Computed values

- Ba3FeO5 in Fmmm: r²SCAN+U ⟨q_Bader⟩(Ba) 1.56 e, ⟨q_Bader⟩(Fe) 1.73 e, ⟨q_Bader⟩(O) -1.28 e